Computed values

vdW-DF3-opt2 predicts that AuAg2InSn in Fmm2 (remark: doubtful: it includes the strain energy of another functional's geometry) has an energy of mixing from AuAg2In2 and AuAg2Sn2 in the I4mm structure of 13.48 meV/atom.